First-principles data

* reconstructed amorphous Si3N4 with NH2 and NH, plus 3.4 HCl per nm², recoil ejection of NH3 from the surface, center-of-mass impulse on NH3 along the outward normal, with its N atom 2.00 Å below the highest atom and 1 N-Si bond to the substrate, cell area 1.16 nm², T = 0 K: PBEsol on r²SCAN geometries (remark: not checked against measurements; a learned potential made the glass) unrelaxed removal energy of neutral NH3 (all atoms fixed) 3.62 eV